First-principles data

Within HSE06 ΔSCF on r2SCAN+rVV10 geometries, a Br atom (in Br2Sn; bonded to Sn; one of 2 alike) of the adsorbed product of the step O-H* + O-SnBr3* → (O)2SnBr2* + HBr (earlier: SnBr4 binds at O-H and loses Br as HBr) on a-SiO2 functionalized with OH at 4.1 groups/nm² (coverage = 0.69/nm2) (remark: not checked against measurements; one small patch, and a learned potential made the glass; the surface is metastable, as it has a lower form; the product may have lower forms) is found to have a Br 3d5/2 XPS chemical shift referenced to the Br atom bonded to Sn in the free SnBr4 molecule of 0.05 eV. Within RPBE ΔSCF on r2SCAN+rVV10 geometries, a Br atom (bonded to Ti; one of 2 alike) of intact adsorbed TiBr4 on bare CoSi2(111), ending in a Si-Co-Si trilayer (coverage 0.91 per nm²) (remark: not checked against measurements; partly dissociated, with a bond stretched by over 18%; at best metastable, as a reacted form is lower) is found to have a ΔBE(Br 3d5/2) vs. Br bonded to Ti in TiBr4(g) (adsorbate-free surface work function Φ added) of -2.26 eV.